4H-carborundum, substitutional molybdenum impurity at the silicon site, 4H polytype, quasi-cubic (k) Si site, charge +2, no free-carrier scattering, 1e20 defects/cm³, averaged over directions
functional: r²SCAN + T-matrix and Boltzmann transport
remark: this method missed its lab check on dopants that give free carriers; the defect's scattering is probably a little low
lattice thermal conductivity at 300 K (free paths limited by boundaries to 20 nm): 23.9 W/(m K)
lattice thermal conductivity at 300 K (free paths limited by boundaries to 100 nm): 47.7 W/(m K)
lattice thermal conductivity at 300 K (free paths limited by boundaries to 1000 nm): 79.2 W/(m K)